{"compound": "oxygen interstitial at the coincident-site interface joining RuAl(110) to the Si-terminated 3C-SiC(111) face", "system": "solute coverage 1 atom per 1.64 nm², 13:20 coincidence cell, 16.1° rotation, SiC strained 0.8% and -1.3%", "method": "PBEsol", "remark": "not checked against measurements; an idealized interface, with no sites tried inside the SiC", "E_seg at the most stable site, relative to a bulk RuAl interstitial site (negative = bound) [eV]": -2.41}
{"compound": "O interstitial solute at the Sigma 5 (310) symmetric tilt grain boundary with tilt axis [001] in CsCl-type RuAl", "system": "1 solute atom per 0.84 nm²", "method": "r2SCAN", "remark": "not checked against measurements", "E_seg at the most stable site, relative to a bulk RuAl interstitial site (negative = bound) [eV]": -1.70}
{"compound": "interstitial O at the coincidence interface of RuAl(110) with Ti-terminated TiN(111)", "system": "most stable interstitial site, one solute atom per 1.64 nm², matched at 13:21 surface cells, rotated by 11.3°, TiN strained by 1.7% and -1.2%", "method": "r2SCAN", "remark": "not checked against measurements; an idealized interface, with no sites tried inside the TiN", "solute segregation energy from a bulk interstitial position in RuAl (negative for binding) [eV]": -2.33}
{"compound": "O interstitial at the coincidence-site-lattice interface between RuAl(110) and Ta-terminated TaN(0001) with the WC structure", "system": "solute coverage 1 atom per 1.51 nm², 6:10 coincidence cell, 24.7° rotation, TaN strained 1.6% and -0.5%", "method": "PBEsol", "remark": "not checked against measurements; an idealized interface, with no sites tried inside the TaN", "E_seg at the most stable site, relative to a bulk RuAl interstitial site (negative = bound) [eV]": -1.88}